DFT results

DFT-r2SCAN predicts that lanthanum platinum silicide (LaPtSi<sub>3</sub>) in I4mm, tetragonal has a crystal density of 7.56 g/cm3, a signed distance to the hull of all other phases (positive above) of -2 meV atom⁻¹, a cohesive energy of the solid of 5.60 eV per atom and a N(E<sub>F</sub>) of 0.25 per eV per atom. DFT-r2SCAN gives thallium copper beryllium selenide (TlCuBeSe<sub>2</sub>) in Cmme, orthorhombic a crystal density of 6.96 g/cm3, a signed distance to the hull of all other phases (positive above) of 38 meV atom⁻¹ and a cohesive energy of the solid of 3.50 eV per atom. DFT-r2SCAN predicts that face-centered cubic Ni (ISPIN = 1) has a crystal density of 9.38 g/cm3, a cohesive energy of the solid of 4.53 eV per atom and a N(E<sub>F</sub>) of 3.422 per eV per atom. Experiment gives Ni (fcc, Fm-3m) a density of 8.9 g/cm³ (298 K) and a cohesive energy of 4.44 eV per atom. r2SCAN+rVV10 gives thallium copper selenide (TlCu<sub>3</sub>Se<sub>2</sub>) in C2/m, monoclinic a crystal density of 7.99 g/cm3, a signed distance to the hull of all other phases (positive above) of 24 meV atom⁻¹ and a cohesive energy of the solid of 3.59 eV per atom.